First-principles data

r2SCAN meta-GGA predicts that B on Ga's site next to Sc on Ga's site in wurtzite GaN (P63mc) (charge +1, Cs symmetry, local vibrational mode: the 8th highest of 8, in a phonon gap) (remark: its lab check passed, but had no case like this) has an isotope shift of the harmonic wavenumber (¹⁰B in place of ¹¹B at the defect's B) of 3.7 cm-1.